Crystal; System; Functional; Remark; ¹H isotropic hyperfine coupling constant [MHz]; Smallest-magnitude principal value of the ¹H hyperfine tensor [MHz]; ¹H hyperfine interaction along the principal axis of second-strongest coupling [MHz]; ¹H hyperfine coupling tensor principal component (largest in magnitude) [MHz]
InGaZnO4 with an amorphous structure; "H atom (neighbours Ga at 1.55 Å (which has 2 O); nearest O at 1.77 and 2.83 Å) at an O vacancy holding one H (charge 0; as H on metal; the missing O was bonded to 1 In, 1 Ga and 1 Zn; nearest metals Ga at 1.6 Å, In at 1.8 Å, Ga at 2.6 Å, Ga at 3.5 Å and Ga at 3.6 Å)"; HSE06 on r2SCAN geometries; "not checked against measurements; a learned potential made the glass; the structure isn't a minimum in HSE06; this form is never the stable one in HSE06"; 265; 262; 262; 271